Calculated properties

orthorhombic PdSi; r²SCAN (remark: doubtful: it includes the strain energy of another functional's geometry); energy of formation: -0.51 eV/atom; vs observed: formation enthalpy = -57.7 kJ/mol (298 K)
Sr2OCl2 (space group Cmmm); r²SCAN (remark: doubtful); hole mass (harmonic mean over directions): 2.257 m_e
Ba1 O6 Sr1 Ti2 (space group Fm-3m, cubic), +2.4% (001) biaxial strain; GGA-PBEsol; mean electron mass: 0.59 m_e
Ca1 O8 Pt3 Sr1 (space group R3m, rhombohedral), -0.8% uniaxial strain parallel to [11-20]; GGA-PBE; calculated smallest direct gap: 0.915 eV
Pt2NiCu (space group P-6m2); LDA (remark: doubtful: it includes the strain energy of another functional's geometry); energy of formation: 0.01 eV/atom
O6 Si2 Sn1 (space group C222, orthorhombic), in the GeSi2O6 lattice; PBE+U; calculated smallest direct gap: 3.530 eV
Ga1 In1 S2 (space group P-6m2, hexagonal), -2.25% axial strain along [1-100] at fixed cross-section; PBE+D3(BJ); mean distance to the nearest neighbour: 2.428 Å; shortest distance from S to its first shell of neighbours: 2.369 Å; longest distance from S to its first shell of neighbours: 2.491 Å
Mo1 O6 W1, 2D sheet, under an in-plane biaxial strain of -2%; GGA-PBE; mean distance to the nearest neighbour: 1.799 Å; height between the outermost atoms: 6.692 Å; shortest distance from Mo to its first shell of neighbours: 1.677 Å; longest distance from Mo to its first shell of neighbours: 1.677 Å